Q: What does ωB97M(2)//PBE0-D3(BJ) give for the gas-phase reaction NbCl5 → NbCl4 + Cl (remark: not checked against measurements)?
A: The bond dissociation enthalpy at 298 K is 281.7 kJ/mol.

Task: estimate the transition-state theory on ωB97M-V//r2SCAN+rVV10 result for the reaction O-H* + SiH3Cl → O-SiH3* + HCl on a-Al2O3 (7.2 OH/nm²) (1.11 nm² slab cell, gas phase at 10 Pa) (remark: r2SCAN+rVV10 missed its lab check on sticking probabilities; a higher saddle may lie on the way; one patch of a glass that a learned potential made; other bonds change too; the saddle may be that of another motion; the slab has a lower form).
Answer: log10 of the reverse rate constant in s⁻¹ (250 °C) 7.5 and log10 of the reaction probability per collision (250 °C) -1.5

Task: estimate the DFT-r2SCAN result for Ge_{Si} in molybdenum disilicide (I4/mmm).
Answer: relaxation volume (225-site supercell) 2.5 Å³, distance from the defect atom to the nearest Si atom 2.61 Å and Bader charge of the Ge defect atom -0.20 e

Q: What does harmonic transition-state theory on optB88-vdW//rev-vdW-DF2 give for the reaction Ru(C2H5)Cp(CO)2* + O* → Ru(C2H5)(CO)2* + cyclo[CH(O)CHCHCHCH]* on Ru(10-15) (remark: the same calculation in rev-vdW-DF2 missed its lab check on barriers; the saddle is only one stage's, and another may be higher; DFT didn't follow the whole path; the saddle is mainly another motion than the bond's breaking)?
A: The log10 of the forward rate constant in s⁻¹ (200 °C, per site at unit coverages) is -7.5, the log10 of the forward rate constant in s⁻¹ (300 °C, per site at unit coverages) is -4.0, the log10 of the forward rate constant in s⁻¹ (400 °C, per site at unit coverages) is -1.5 and the log10 of the backward rate constant in s⁻¹ (300 °C, per site at unit coverages) is -8.5.

Q: What does B3LYP-D4/C-PCM give for the third transition state (TS3) in the mechanism by which HF breaks the Si–Ge bond of SiH2F-GeH3 (a cluster representing SiGe) in water (3 further explicit waters, etchant at 1 mol/L, associative path; at this point: 2 H transfers)?
A: The Si-Ge distance (bond to the leaving group) is 3.542 Å and the magnitude of the imaginary frequency is 413 cm-1.

Q: What does r2SCAN+rVV10//rev-vdW-DF2 give for the reaction CCHCHCHCCHC* → CHCCHCHCHC* + C* on Ir(111) (remark: not checked against measurements)?
A: The reaction energy (each species adsorbed separately) is 0.08 eV.

Q: What does LAK on r2SCAN geometries give for an O atom (bonded to 3 Ga at 1.85 to 1.97 Å) in low-density a-InGaZnO4 model with ρ = 4.75 g·cm⁻³ (quenched sample no. 8, free of defects) (remark: such values missed their lab check; a learned potential made the glass)?
A: The quadrupole coupling C_Q of ¹⁷O is 3.42 MHz.

Task: estimate the transition-state theory on r2SCAN-D4//PBE0-D3(BJ) result for the gas-phase reaction In(OEt)3 → In(OH)(OEt)2 + C2H4 (remark: not checked against measurements).
Answer: log10 of the high-pressure rate constant in s⁻¹ (200 °C) -11.6, log10 of the high-pressure rate constant in s⁻¹ (300 °C) -7.1 and log10 of the high-pressure rate constant in s⁻¹ (400 °C) -3.9